r2SCAN meta-GGA predicts that an H atom (of a hydroxyl; nearest O at 0.974 and 2.02 Å; its O has In at 2.23 Å (which has 6 O), In at 2.30 Å (6 O), In at 2.48 Å (6 O)) at interstitial H (charge +1; as a hydroxyl; nearest metals In at 2.6 Å, Zn at 2.7 Å, In at 2.8 Å, In at 2.8 Å and Ga at 2.9 Å) in a-In–Ga–Zn–O with cation ratio In:Ga:Zn = 5:1:6 (remark: such values missed their lab check, which had only other elements; a learned potential made the glass) has a ²H quadrupole coupling constant C_Q of 0.272 MHz and a η_Q of 0.02.
HSE06 hybrid DFT gives Au on Ti's site in tetragonal SrTiO3 in I4/mcm (charge 0, spin 1/2, about C1 symmetry, nucleus: O with 1 Ti at 1.87 Å, 1 Au at 2.14 Å and 3 Sr at 2.54 to 2.89 Å, 2.14 Å from the atom with the most spin) (remark: this charge is never the stable one; some of the distortion may be the host's own) a ¹⁷O A_iso of -116 MHz, an anisotropic ¹⁷O hyperfine coupling constant b (A∥ = a + 2b) of -33.1 MHz, a ¹⁷O quadrupolar coupling constant C_Q of -5.45 MHz, a quadrupolar asymmetry parameter η_Q of 0.05, a Voronoi spin population of the atom of 0.203 electrons and a s-orbital spin population in the atom's PAW sphere of 0.015 electrons.
r²SCAN-D4/SMD//B3LYP-D4 predicts that the aqueous reaction H2O + Sn(OH)(OSnOH) → Sn(OH)2 + Sn(OH)2 (non-ionized species at 1 mol·L⁻¹ in pure water, solvent not modeled explicitly) (remark: checked against only a few measurements) has a free-energy change ΔG from reactants to products at 25 °C of -8.3 kJ mol⁻¹.
LAK on r²SCAN geometries gives an O atom (bonded to 1 In and 3 Zn; 3.36 Å from the defect) at interstitial H (charge +1; as a hydroxyl; nearest metals Zn at 2.3 Å, Zn at 2.3 Å, Zn at 2.6 Å, In at 2.6 Å and In at 2.8 Å) in amorphous indium zinc oxide with an atomic In:Zn ratio of 1:1 (remark: such values missed their lab check; a learned potential made the glass) a ¹⁷O quadrupole coupling C_Q (eQV_zz/h) of -1.87 MHz.
r²SCAN + Kubo-Greenwood on PBEsol geometries predicts that Sn randomly substituted for Al in cubic aluminum in Fm-3m (5.8 defects per 100 lattice sites, static lattice, directionally averaged) has a residual electrical resistivity of 2.2 micro-ohm cm and a residual resistivity per unit defect concentration of 0.38 μΩ cm per % of sites.
rev-vdW-DF2 gives gaseous Ho(O2CtBu)3 in the saturated vapor over solid Ho(O2CtBu)3 (chain structure, space group P63/m, an ordered model of a disordered crystal) (remark: this method missed its lab check on differences between like compounds; melting and decomposition are ignored; this method overstates metal-organics' vapor pressures, on average over tenfold; the volume may be wrong, to judge by measurements; a very soft mode may overstate the entropy and pressure; this functional's sublimation energies depend on the pseudopotentials) a mole fraction at the temperature giving a vapor pressure of 1 Torr of 0.95.
DFT (PBEsol) gives a single P atom adsorbed on monolayer 1T-PtSe2 (remark: not checked against measurements; the adatom is metastable, as it's lower once it enters or rearranges the surface) an adsorption energy relative to the free atom (negative = bound) of -2.330 eV.
HSE06 ΔSCF on r²SCAN+rVV10 geometries predicts that a C atom (in C7H20NSi, which has no bond to the surface; bonded to 3 H and C; 2.3 Å above the adsorbate-free surface's top heavy atom) of reacted SiMe3(NEt2) (turned into C7H20NSi (with H from the slab, with no bond to the surface)) on hydroxylated anatase TiO2(001), with 4.7 terminal OH per nm² (coverage 0.78 per nm²) (remark: not checked against measurements; the real surface's full reconstruction is left out; other products may be lower) has a core-level C 1s binding-energy shift (relative to C bonded to 3 H and C in gaseous SiMe3(NEt2)) of 0.56 eV.
HSE06 hybrid DFT predicts that Pt on the Si site in 4H-silicon carbide in P63mc (4H polytype, charge -1, spin 3/2, on the hexagonal site of Si, about C3v symmetry, nucleus: C with 4 Si at 1.87 to 1.90 Å, 4.8 Å from the atom with the most spin, mean of 3 alike) has a ¹³C hyperfine A-tensor eigenvalue closest to zero of 3.31 MHz, an intermediate-magnitude principal value of the ¹³C hyperfine tensor of 3.33 MHz, a ¹³C hyperfine principal value A_zz (largest in magnitude) of 5.10 MHz and a core-polarization correction to the ¹³C Fermi-contact hyperfine coupling of -0.42 MHz.
r²SCAN+rVV10//rev-vdW-DF2 gives the reaction Ru(C2H5)Cp(CO)2* → Ru(cyclo[CCHCHCHCH])(C2H5)(CO)2* + H* on Ru(10-15) precovered with 1.8 (Cp) per nm² (1.69 nm² cell) (remark: the same calculation in rev-vdW-DF2 missed its lab check on clean surfaces' barriers) an activation barrier relative to the adsorbed reactant of 0.06 eV and a transition-state energy relative to the gas-phase reactant of -3.49 eV.
ωB97X-D3(BJ) predicts that the reactant complex of the gas-phase ligand exchange Hf(N(CH3)2)4 + AlH(CH3)2 → HfH(N(CH3)2)3 + Al(N(CH3)2)(CH3)2 (singlet) has a Hf-N bond length (bond that breaks during the reaction) of 2.24 Å, a MBO of the Hf–N bond that breaks in the reaction of 0.60, an Al-H bond length (bond that breaks during the reaction) of 1.61 Å, a MBO of the Al–H bond that breaks in the reaction of 0.92, a r_Hf–H (bond formed during the reaction) of 3.35 Å and a Mayer bond order (MBO) of the Hf–H bond created during the reaction of 0.05.
HSE06 hybrid DFT predicts that As on the Ga site paired with a Ga vacancy defect in ZB gallium arsenide (charge 0, spin 1/2, about C1 symmetry, nucleus: As with 3 Ga at 2.42 to 2.45 Å, 3.66 Å from the atom with the most spin) (remark: probably depends on the cell's size; rough, as it's sensitive to the k-mesh) has a C_Q(⁷⁵As) of -41.5 MHz and a quadrupolar asymmetry parameter η_Q of 0.25.